Compound; Case; Method; Remark; Log10 of the equilibrium fractional coverage by the intact molecule, ignoring reactions (250 °C)
bare W(110) surface; "methoxo(methyl)bis(methylcyclopentadienyl)hafnium adsorbed on a full inhibitor layer of trimethoxy(propyl)silane (bound by Si(nPr)(OMe)3 → SiC5H13O2* + CH2O* + ½ H2; 2.0 per nm²), 10 Pa gas pressure, 1.48 nm² cell"; transition-state theory on r²SCAN+rVV10; "not checked against measurements; with estimated vibrations"; -5.0
SiOCH model surface of methylated a-SiO₂ (2.8 Si-CH₃/nm², 1.4 OH/nm²); "tris(acetylacetonato)iridium adsorbed on a full inhibitor layer of (dimethylamino)trimethylsilane (bound by SiMe3(NMe2) + H* → SiC3H9* + C2H7N; 0.7 per nm²), 10 Pa gas pressure, 1.45 nm² cell"; transition-state theory on r²SCAN+rVV10; "not checked against measurements; crowded by its periodic images; one patch of a glass that a learned potential made; the slab may have a lower form; with estimated vibrations"; -6.5
a-Al₂O₃ with a surface OH coverage of 7.2 per nm²; "tetrakis(dimethylamido)hafnium adsorbed on a full inhibitor layer of acetic acid (bound by AcOH + OH* → C2H3O2* + H2O; 5.4 per nm²), 10 Pa gas pressure, 1.11 nm² cell"; transition-state theory on HSE06-D3(BJ)//r²SCAN+rVV10; "not checked against measurements; one patch of a glass that a learned potential made; the reference layer relaxed to a lower form; the slab has a lower form; with estimated vibrations"; -10.5
a-HfO₂ with a surface OH coverage of 6.7 per nm²; (cyclopentadienyl)tris(dimethylamido)zirconium adsorbed, 10 Pa gas pressure, 1.19 nm² cell; transition-state theory on HSE06-D3(BJ)//r²SCAN+rVV10; "not checked against measurements; includes a rearrangement of the surface; one patch of a glass that a learned potential made"; -2.5